Calculated properties

Ca₆ZrO₈ (Fm3̄m) / SevenNet-0 (machine-learned potential) (remark: without LO-TO splitting) / top optical phonon 587 cm⁻¹
CoCuAl₄O₈ (F4̄3m) / MACE-MPA-0 (machine-learned potential) (remark: without LO-TO splitting) / top optical phonon 711 cm⁻¹
CsCdClI₂ (Pmmm) / PBE (remark: without LO-TO splitting) / top optical phonon 201 cm⁻¹
GeSi11 (C222) / PET-OMat-S (machine-learned potential) (remark: without LO-TO splitting) / top optical phonon 316 cm⁻¹
In₃AlPSb₃ (Pmm2) / PET-OMAD-S (machine-learned potential) (remark: without LO-TO splitting) / top optical phonon 315 cm⁻¹
Ti4S7Te (R3m) / MACE-MPA-0 (machine-learned potential) (remark: without LO-TO splitting) / top optical phonon 344 cm⁻¹
YGa₃Al₄N₈ (Cm) / MACE-MPA-0 (machine-learned potential) (remark: without LO-TO splitting) / top optical phonon 757 cm⁻¹
GaAl2BN4 (Pmm2) / PBEsol (remark: without LO-TO splitting) / top optical phonon 964 cm⁻¹
YLuSe2F2 (R-3m), +0.8% biaxial strain in the (0001) plane / PBE (remark: without LO-TO splitting) / top optical phonon 409 cm⁻¹
ordered AlAs₀.₅Sb₀.₅ (R3m), -4.5% strain applied along the [0001] axis / MACE-MPA-0 (machine-learned potential) (remark: without LO-TO splitting) / top optical phonon 345 cm⁻¹
HgZnSeTe (R3m), (0001) plane strained biaxially by +2.4%, remaining dimensions unchanged / PET-OMAD-S+D3(BJ) (machine-learned potential) (remark: without LO-TO splitting) / top optical phonon 205 cm⁻¹
ordered Sn₀.₁₂₅Si₀.₈₇₅ (R3), under an applied pressure of 3 GPa / PBEsol (remark: without LO-TO splitting) / top optical phonon 494 cm⁻¹
MoS2, sheet, +0.75% uniaxial strain along a shortest lattice vector / PET-OMat-S (machine-learned potential) (remark: without LO-TO splitting) / top optical phonon 459 cm⁻¹
NaSbS₂ (R3̄m) / PBEsol (remark: without LO-TO splitting) / top optical phonon 254 cm⁻¹
Cu₂CeYSe₄ (C2/m) / MACE-MPA-0 (machine-learned potential) (remark: without LO-TO splitting) / top optical phonon 202 cm⁻¹
Sr2BN2Br (R-3m), -2% biaxial strain in the (0001) plane / PBEsol (remark: without LO-TO splitting) / top optical phonon 1743 cm⁻¹